Computed values

Crystal & Symmetry & System & Functional & Result \\
\hline
monoclinic InGaZnO₄ & P2/m, monoclinic & manganese replacing gallium, spin-2 center with charge 0 and pseudo-Cs symmetry, Ga/Zn row-ordered model & PBEsol on HSE06 geometries & integrated spin density summed over all Ga sites 0.03 electrons; integrated spin density summed over all In sites 0.01 electrons; integrated spin density summed over all Mn sites 3.60 electrons; integrated spin density summed over all O sites 0.33 electrons; integrated spin density summed over all Zn sites 0.04 electrons \\
wurtzite GaN & - & nitrogen-on-gallium antisite, -1 charge state, S = 1/2, symmetry close to Cs & HSE06 hybrid DFT & integrated spin density summed over all Ga sites 0.08 electrons; integrated spin density summed over all N sites 0.92 electrons \\